Computed values

[r²SCAN+rVV10] LuZnAsO (space group R-3m): formation energy from the elements = -1.98 eV per atom
[rev-vdW-DF2] BaSrAs (space group R-3m): formation energy from the elements = -0.90 eV per atom
[DFT (PBEsol)] KSc2OTe2 (space group P4/mmm): formation energy from the elements = -1.85 eV per atom
[r²SCAN+rVV10] trigonal GdBi5Ge6Te15 (space group P31m): formation energy from the elements = -0.27 eV per atom
[r2SCAN meta-GGA] NaCaScGeO5 (space group Cmme): formation energy from the elements = -2.77 eV per atom
[r²SCAN+rVV10] trigonal GeSbAsO6 (space group P3): formation energy from the elements = -1.44 eV per atom
[r²SCAN+rVV10] orthorhombic Mg3TeSe2 (space group Imm2): formation energy from the elements = -1.30 eV per atom
[r²SCAN+rVV10] cubic Li3IrPd4Cd4In4 (space group P-43m): formation energy from the elements = -0.44 eV per atom
[r²SCAN+U+rVV10] monoclinic Ni12O13 (space group C2/m): formation energy from the elements = -1.12 eV per atom
[r2SCAN meta-GGA] RhIrB2 (space group Pmma): formation energy from the elements = -0.29 eV per atom
[r2SCAN meta-GGA] trigonal La4O5Se (space group P-3m1): formation energy from the elements = -3.54 eV per atom
[r²SCAN+D4] monoclinic Bi2Ge3Se6 (space group Cm): formation energy from the elements = -0.29 eV per atom
[r²SCAN+rVV10] Sn5O6 (space group P2/c): formation energy from the elements = -1.54 eV per atom
[r2SCAN meta-GGA] cubic SrVO3 (space group Pm-3m): formation energy from the elements = -3.05 eV per atom
[r²SCAN+rVV10] monoclinic Cs12Ag5BiAuTa5Te22Se2 (space group C2): formation energy from the elements = -0.76 eV per atom
[r²SCAN+rVV10] CsNaO (space group R-3m): formation energy from the elements = -1.27 eV per atom
[r²SCAN+U] LaScO3 (space group R-3c): formation energy from the elements = -3.90 eV per atom
[r2SCAN meta-GGA] TaWN3 (space group R3m): formation energy from the elements = -0.46 eV per atom
[r²SCAN+U] FeTi4Ge3O16 (space group Pmmm): formation energy from the elements = -2.50 eV per atom
[r2SCAN meta-GGA] tetragonal CoN (space group P42/mnm): formation energy from the elements = 0.23 eV per atom
[HSE06 hybrid DFT] hexagonal Zn2Mn3O8 (space group P63mc): formation energy from the elements = -1.63 eV per atom
[r2SCAN meta-GGA] monoclinic ScTa24As16S16 (space group Pm): formation energy from the elements = -0.91 eV per atom
[r²SCAN+rVV10] orthorhombic AcI3 (space group Cmcm): formation energy from the elements = -1.84 eV per atom
[r²SCAN+rVV10] trigonal PuS2 (space group P-3m1): formation energy from the elements = -1.67 eV per atom